At the HSE06 on r²SCAN geometries level, an extra Zn atom in amorphous Zr2Al2O7 (Fermi level at mid-gap) (remark: not checked against measurements; a learned potential made the glass) shows a charge state with the lowest formation energy of 2 e.